Calculations on Ba2ZrTiO6 (space group P4mm) (2 + 2 superlattice) with DFT-r2SCAN yield a mean electron effective mass of 0.73 m_e.
With DFT-PBEsol, we obtain for VMoGe4 (space group Cmmm) (1 + 1 superlattice) a formation energy of -0.2 eV/atom.
With DFT-r2SCAN, we obtain for YScC3N6 (space group Cm) (1 + 1 superlattice) a formation energy of -0.9 eV/atom.
With DFT-PBEsol, we obtain for Fe3CuBi2Sb2Te4 (space group Pm) (1 + 1 superlattice) (remark: not the ground state) a volume of 28 Å³/atom.
With DFT-PBEsol, we obtain for ordered Cd0.5Hg0.5Se (space group P4/nmm) (2 + 2 superlattice) a volume of 23 Å³/atom.
With DFT-r2SCAN, we obtain for Gd4BiSbO4 (space group Pmmn) (2 + 2 superlattice) a volume of 21 Å³/atom.
With MACE-MPA-0 (machine-learned potential), we obtain for VRu3 (space group Pm-3m) a formation energy of -0.1 eV/atom.
With r2SCAN+rVV10, we obtain for beta-V2N (space group P-31m) a volume of 10 Å³/atom.